With DFT-r2SCAN, we obtain for ThMnSi2 (Cmcm) a shear modulus G of 73 GPa and a tensile modulus of 177 GPa.